Simulation summary

ωB97M-V//r²SCAN+rVV10 gives the etch step *HfF4 + HF(g) → *HfF4-F + H (on 1 O), where F is shared with Hf (HF splitting its H-F bond) on amorphous HfO2 with 6.7 F/nm² (at a site where one Hf atom starts bonded to O at 1.96, O at 2.03, O at 2.03, F at 2.16, F at 2.18, F at 2.25, F at 2.43 Å, 1.19 nm² cell) (remark: not checked against measurements; one patch of a glass that a learned potential made; one site of one small amorphous model; other bonds change too; the product isn't quite the equation's; the surface is metastable, as it has a lower form) a ΔE from the separated reactants to the product of -0.96 eV.
r²SCAN+rVV10 gives wurtzite Zn0.67Mg0.33O with S on 4.17% of the anion sites (stress-free, one quasi-random Zn32Mg16O46S2 cell) a ⟨u⟩ of 0.3832.
RPBE//r²SCAN+rVV10 predicts that the etch step (*Ge)(*GeH)GeF2 + HF(g) → (*GeH)GeF3 + *GeH (HF breaking the Ge-Ge back bond; once the site has reacted with 1 HF) on H-Ge(110) surface with each top Ge atom singly terminated (1.36 nm² cell) (remark: r2SCAN+rVV10 missed its lab check on barriers; a higher saddle may lie on the way) has an E_a (from the adsorbed state) of 1.45 eV, a transition-state energy relative to the separated reactants of 1.28 eV and an E_a (reverse) of 1.87 eV.
optB86b-vdW on r²SCAN geometries gives a zirconium atom occupying a silicon lattice site in rhodium silicide (Pnma) (rich limits set by the pure elements or spontaneous vacancies, ignoring other compounds) (remark: not checked against measurements) a solution energy of Zr under Rh-rich conditions, relative to bulk Zr of -0.22 eV and a solution energy of Zr under Si-rich conditions, relative to bulk Zr of 1.35 eV.
rev-vdW-DF2//r²SCAN+rVV10 predicts that the etch step *RuCl2 + *Cl → RuCl3(g) (the Ru is an adatom, and takes Cl from the terrace) on (10-10) surface of ruthenium carrying 1.1 Cl per nm² on the terrace (0.92 nm² cell) (remark: not checked against measurements; its electronic state is in doubt; r2SCAN+rVV10's magnetism here may be an artefact; the open-shell product is less sure) has a reaction energy including product desorption of 7.29 eV and an energy change on desorption of the gaseous product of 6.86 eV.
r2SCAN meta-GGA gives a defect pair of a missing nitrogen atom and a fluorine atom occupying a nitrogen lattice site in rock salt zirconium nitride (in the lowest form on its migration path) (remark: not checked against measurements) a minimum principal component of the elastic dipole tensor (positive = expansive) of 5.2 eV, an intermediate eigenvalue of the elastic dipole tensor (positive for lattice expansion) of 7.3 eV and a largest principal value of the elastic dipole tensor (positive for lattice expansion) of 7.5 eV.
HSE06-D3(BJ)//r²SCAN+rVV10 gives the reaction Mn* + Cl* + H2(g) → MnH* + HCl(g) at a top Mn atom (originally bonded to 5 Cl) on MnCl2 (10-14) surface (1.58 nm² cell) (remark: not checked against measurements) a reaction energy of ligand uptake of 1.96 eV.
r²SCAN+rVV10 gives the band of the wag of BH2 bonded to two Ge (one mode per cell) at the reacting site after the step B2H6(g) → BH3* + BH3(g) (at two bonded surface atoms (bare Ge and bare Ge)) on otherwise H-passivated (110) surface of Si (1.3 nm² cell) (remark: not checked against measurements; the product may have lower forms) an IR intensity per cell from the dynamic dipole normal to the surface of 1.4 km/mol.
optB88-vdW//rev-vdW-DF2 predicts that the surface reaction HCOOH_ads → CHOH_ads + O_ads on Mo(110) with 1.7 × 10¹⁴ cm⁻² of preadsorbed C6H6 (1.75 nm² cell) (remark: the same calculation in rev-vdW-DF2 missed its lab check on clean surfaces' barriers; the barrier may be too high, as the path starts above the reactants' lowest state) has an activation barrier relative to the adsorbed reactant of 0.47 eV and a reverse barrier height, E_b,rev, from products at infinite separation on the surface of 1.49 eV.
r2SCAN meta-GGA gives a Ga atom (bonded to 5 O at 1.88 to 2.06 Å) in amorphous In-Ga oxide (In:Ga = 1:2) (defect-free, quenched sample 5) (remark: such values missed their lab check; a learned potential made the glass) a ⁷¹Ga quadrupole coupling constant (C_Q) of 7.8 MHz and a η_Q of 0.66.
HISS predicts that Zn replacing Al near the interface of an amorphous Al2O3 layer on amorphous InGa3Zn2O8 (0.2 Å into the amorphous InGa3Zn2O8 from interface 1, at a site bonded to 5 O) (remark: one site in one model; a metastable level in HSE06; the same calculation in HSE06 missed its lab check) has an E(0/-1) − E_V, with E_V of amorphous InGa3Zn2O8 of 1.19 eV.
HSE06 hybrid DFT predicts that the silver interstitial in 4H-silicon carbide (P63mc) (4H polytype, charge 0, spin 1/2, about Cs symmetry, nucleus: Si with 4 C at 1.85 to 1.91 Å and 1 Si at 2.44 Å, 2.44 Å from the atom with the most spin) (remark: this charge is never the stable one) has a spin density integrated over the atom's Voronoi cell of 0.046 electrons, a net s-electron spin within the atom's projector augmented-wave sphere of 0.003 electrons, a net p-electron spin within the atom's projector augmented-wave sphere of -0.001 electrons and an integrated d spin density inside the atomic PAW sphere of 0.016 electrons.
r2SCAN meta-GGA gives an O atom (bonded to 1 In, 2 Ga and 1 Zn; 3.91 Å from the defect) at interstitial H (charge +1; as a hydroxyl; nearest metals Ga at 2.2 Å, Zn at 2.3 Å, Zn at 2.3 Å, Zn at 2.7 Å and Zn at 2.8 Å) in amorphous In-Ga-Zn oxide (In:Ga:Zn = 1:3:6) (remark: not checked against measurements; a learned potential made the glass; includes a lasting rearrangement of the glass; without the cell's charged background, about 0.2 eV higher per unit of positive charge; with the core hole its sign may differ) an initial-state chemical shift of the O 1s binding energy from its mean in the defect-free film of -0.10 eV and an O 1s BE shift (initial state only, same atom, defective minus pristine) of -0.08 eV.
ωB97M-V/SMD//B3LYP-D4 gives the second transition state in the aqueous oxidation of the Si-Sn bond of SiH3-SnH3 (a cluster model of SiGeSn) by peracetic acid (3 further explicit waters, etchant at 1 mol/L, multistep oxidation; at this point: Sn-O forms, Si-Sn breaks, O-O breaks and H transfer) a Wiberg bond order (WBO) of the silicon–tin bond to the leaving group of 0.79, a central Si atomic charge (IAO) of 0.57 e and a q_IAO(leaving Sn) of 0.40 e.
TASK on r²SCAN geometries predicts that Zn-doped AlSb (F-43m, 2.7×10²⁰ cm⁻³, 1.56% of Al sites substituted) (periodic array of neutral dopants, at the undoped r2SCAN+rVV10 lattice, no spin-orbit coupling) (remark: not checked against measurements) has a Fermi level penetration into the valence band (rigid bands of the pure host, same hole density) of 0.115 eV and a DOS(E_F) of the pristine host under equivalent rigid-band hole doping of 3.5e+21 per eV per cm³.
r2SCAN meta-GGA predicts that a defect pair of a nitrogen atom occupying an oxygen lattice site and a nitrogen atom occupying an oxygen lattice site in C-type scandia (charge +2, C2 symmetry, atom: the other of the defect's two N, with 1 N and 3 Sc as neighbours) has a largest principal self-force constant with all other atoms frozen of 56.4 eV/Å², an on-site force constant along the intermediate principal axis (all other atoms fixed) of 9.90 eV/Å² and an on-site force constant along the softest direction (all other atoms fixed) of 3.75 eV/Å².